Simulation summary

Q: What does SCAN give for 4H-CGe [No. 186] (-2% biaxial strain in the (0001) plane)?
A: The mean electron mass is 0.34 electron masses.